Computed values

| Compound | Space group | Case | Functional | Remark | Result |
|---|---|---|---|---|---|
| tetragonal Sc2CoPd | P4/mmm, no. 123 | - | r2SCAN+SOC | - | average DOS within approximately ±0.2 eV of the Fermi level 0.380 states/eV per atom; maximum local spin moment 1.394 Bohr magnetons; largest single-atom μ_orb (magnitude) 0.043 Bohr magnetons |
| BaAuGaGe2 | I-4m2 | - | optPBE-vdW | - | average DOS within approximately ±0.2 eV of the Fermi level 0.287 states/eV per atom |
| NiSi | C2/m | - | LDA (VWN) | - | average DOS within approximately ±0.2 eV of the Fermi level 0.396 states/eV per atom; mean Fermi velocity ⟨v_F⟩ 7.858 10⁵ m/s |
| tetragonal SrHg3Ga | I4mm, no. 107 | ε_[100] = -0.75%, uniaxial | HSEsol | - | average DOS within approximately ±0.2 eV of the Fermi level 0.356 states/eV per atom; ΔE vs. the undeformed cell 0.348 meV atom⁻¹; uniaxial stress (+ tensile, − compressive) -0.517 GPa |
| CdLa3O | Pm-3m | +2% uniaxial strain along [110], other dimensions held | r2SCAN | doubtful | average DOS within approximately ±0.2 eV of the Fermi level 0.638 states/eV per atom |
| AgLa2Y | I-4m2 | - | PBEsol | doubtful: the average over energy may be far from the value at the Fermi level itself, and can even change the other way | average DOS within approximately ±0.2 eV of the Fermi level 1.469 states/eV per atom |
| Y3PdNiCuAl3 | P-6 | - | HSE06 | - | average DOS within approximately ±0.2 eV of the Fermi level 0.575 states/eV per atom |
| cubic LaYHgZn | F-43m, no. 216 | - | LDA | - | average DOS within approximately ±0.2 eV of the Fermi level 1.373 states/eV per atom; mean Fermi velocity ⟨v_F⟩ 2.241 10⁵ m/s |